Calculated properties

Calculations on the gas-phase reaction [InH2Br]2 → 2 InH2Br with a collision-limit estimate on CCSD(T)//PBE0-D3(BJ) (remark: not checked against measurements) yield a log10 of an upper bound on the high-pressure rate constant in s⁻¹ (200 °C) of 4.1, a log10 of an upper bound on the high-pressure rate constant in s⁻¹ (300 °C) of 6.5 and a log10 of an upper bound on the high-pressure rate constant in s⁻¹ (400 °C) of 8.1.
Calculations on the gas-phase reaction GaF2(OH) → GaF2 + OH with a collision-limit estimate on r2SCAN-D4//PBE0-D3(BJ) (remark: not checked against measurements) yield a log10 of an upper bound on the high-pressure rate constant in s⁻¹ (200 °C) of -26.2, a log10 of an upper bound on the high-pressure rate constant in s⁻¹ (300 °C) of -18.5 and a log10 of an upper bound on the high-pressure rate constant in s⁻¹ (400 °C) of -13.2.